First-principles data

Ba₂Sn₈Bi [P1̄, no. 2] by DFT-r2SCAN => elastic stiffness constant C44 17.7 GPa, elastic stiffness constant C55 24.6 GPa, elastic stiffness constant C66 19.6 GPa, elastic stiffness constant C14 4.9 GPa, elastic stiffness constant C15 -5.3 GPa, elastic stiffness constant C16 3.7 GPa
HfZr₃O [Pm3̄m, no. 221] by DFT-r2SCAN => elastic stiffness constant C11 207 GPa, elastic stiffness constant C12 98.9 GPa, elastic stiffness constant C44 88.7 GPa